First-principles data

## ordered Sn0.5Ge0.5 [F-43m]
WC results
remark: doubtful: it includes the strain energy of another functional's geometry
energy relative to the P2/c structure: -70.25 meV/atom